{"formula": "RbScO2", "sg": "I-42d", "case": "(110) surface, 4.2 Å film", "xc": "r2SCAN+D3(BJ)", "VBM depth below vacuum [eV]": 4.4}
{"formula": "KFeMo2O8", "sg": "P-3m1", "case": "(10-10)-oriented surface, 9.8 Å thick film", "xc": "vdW-DF2", "remark": "doubtful", "VBM depth below vacuum [eV]": 6.0}
{"formula": "InSb2Se", "sg": "P-1", "case": "(010)-oriented surface, 13.9 Å thick film", "xc": "DFT (r2SCAN)", "VBM depth below vacuum [eV]": 4.9}
{"formula": "Zn2TaN3", "sg": "Cmc2_1", "case": "(100)-oriented surface, 9.7 Å thick film", "xc": "hybrid DFT (HSE06)", "VBM depth below vacuum [eV]": 6.2}
{"formula": "CaCu2S2", "sg": "P-3m1", "case": "(11-20)-oriented surface, 11.5 Å thick film", "xc": "EV93", "VBM depth below vacuum [eV]": 3.5}
{"formula": "ordered Cd0.4Zn0.6Se", "sg": "I-4m2", "case": "(100)-oriented surface, 6.1 Å thick film", "xc": "DFT (LDA)", "VBM depth below vacuum [eV]": 5.7}
{"formula": "α-V2O5", "sg": "Pmmn", "case": "(100) surface, 3.5 Å film", "xc": "r2SCAN+D3(BJ)-ATM", "VBM depth below vacuum [eV]": 7.9}
{"formula": "tolbachite (CuCl2)", "case": "ultrathin sheet, 3L", "xc": "DFT (LDA)", "VBM depth below vacuum [eV]": 6.8}
{"formula": "Cs2PdH2", "sg": "Pnnm", "case": "(001)-oriented surface, 16.3 Å thick film", "xc": "DFT (r2SCAN)", "VBM depth below vacuum [eV]": 2.9}
{"formula": "Cs2UO4", "sg": "I4/mmm", "case": "(100) surface, 10.9 Å film", "xc": "TASK", "VBM depth below vacuum [eV]": 2.9}
{"formula": "As2Se3", "case": "sheet", "xc": "DFT (r2SCAN)", "VBM depth below vacuum [eV]": 5.5}
{"formula": "ordered Cd0.5Zn0.5O", "sg": "Pna2_1", "case": "(010)-oriented surface, 3.4 Å thick film", "xc": "HLE16", "VBM depth below vacuum [eV]": 7.5}
{"formula": "alpha-LiN3", "case": "(010)-oriented surface, 8.2 Å thick film", "xc": "hybrid DFT (HSE06)", "VBM depth below vacuum [eV]": 6.6}
{"formula": "CsPdBr3", "sg": "C2/m", "case": "(010)-oriented surface, 10.7 Å thick film", "xc": "DFT (r2SCAN)", "VBM depth below vacuum [eV]": 6.4}
{"formula": "Hg3STe2", "sg": "Cmc2_1", "case": "(100)-oriented surface, 6.7 Å thick film", "xc": "DFT (r2SCAN)", "VBM depth below vacuum [eV]": 5.6}
{"formula": "LiSnBr3", "sg": "R3c", "case": "(11-20)-oriented surface, 7.2 Å thick film", "xc": "hybrid DFT (HSE06)", "VBM depth below vacuum [eV]": 6.7}
{"formula": "Hf3PTe3", "sg": "P2_1/m", "case": "(010)-oriented surface, 3.8 Å thick film", "xc": "hybrid DFT (HSE06)", "VBM depth below vacuum [eV]": 4.3}
{"formula": "RbAlPH", "sg": "P6_3mc", "case": "(11-20)-oriented surface, 7.9 Å thick film", "xc": "hybrid DFT (HSE06)", "VBM depth below vacuum [eV]": 4.0}
{"formula": "AlP", "sg": "P4_2/mnm", "case": "(001)-oriented surface, 15.6 Å thick film", "xc": "PBEsol+D3(BJ)", "VBM depth below vacuum [eV]": 5.8}
{"formula": "ordered Cd0.5Hg0.5S0.25Se0.75", "sg": "P3m1", "case": "(11-20)-oriented surface, 10.7 Å thick film", "xc": "hybrid DFT (HSE06)", "VBM depth below vacuum [eV]": 6.1}
{"formula": "ZnTe", "sg": "P63mc", "case": "(10-10) surface, 7.4 Å film", "xc": "HSE06@PBE", "VBM depth below vacuum [eV]": 5.7, "observed": "ZnTe (F-43m): ionisation energy = 5.79 eV"}
{"formula": "Cs3AuGe4", "sg": "Pmmn", "case": "(100)-oriented surface, 17.8 Å thick film", "xc": "hybrid DFT (HSE06)", "VBM depth below vacuum [eV]": 2.7}
{"formula": "Hf2CN4", "sg": "P-3m1", "case": "(11-20)-oriented surface, 5.3 Å thick film", "xc": "hybrid DFT (HSE06)", "VBM depth below vacuum [eV]": 5.4}
{"formula": "Na3LaCl6", "sg": "R-3", "case": "(11-20)-oriented surface, 10.5 Å thick film", "xc": "mBEEF", "VBM depth below vacuum [eV]": 7.4}
{"formula": "ordered In0.8Al0.2As0.6Sb0.4", "sg": "Cm", "case": "(010)-oriented surface, 8.7 Å thick film", "xc": "r2SCAN+D4", "VBM depth below vacuum [eV]": 5.1}
{"formula": "AgCd2GaSe4", "sg": "I-42m", "case": "(100)-oriented surface, 12.0 Å thick film", "xc": "DFT (r2SCAN)", "VBM depth below vacuum [eV]": 6.1}
{"formula": "CuGaTe2", "sg": "P3m1", "case": "(11-20)-oriented surface, 4.2 Å thick film", "xc": "DFT (r2SCAN)", "VBM depth below vacuum [eV]": 5.3}
{"formula": "SnPtSSe3", "sg": "Cm", "case": "ultrathin sheet, 2L", "xc": "r2SCAN+rVV10", "remark": "doubtful", "VBM depth below vacuum [eV]": 6.0}
{"formula": "BeCN2", "sg": "I-42d", "case": "(110)-oriented surface, 10.9 Å thick film", "xc": "DFT (LDA)", "VBM depth below vacuum [eV]": 6.6}
{"formula": "ordered In0.2Al0.8P0.6Sb0.4", "sg": "R3m", "case": "(11-20)-oriented surface, 6.2 Å thick film", "xc": "DFT (PBEsol)", "VBM depth below vacuum [eV]": 5.2}
{"formula": "BaO3", "sg": "Aea2", "case": "(010)-oriented surface, 10.7 Å thick film", "xc": "DFT (r2SCAN)", "VBM depth below vacuum [eV]": 4.7}
{"formula": "MgSn2Sb2", "sg": "Cmc2_1", "case": "(110)-oriented surface, 9.1 Å thick film", "xc": "DFT (PBEsol)", "VBM depth below vacuum [eV]": 4.1}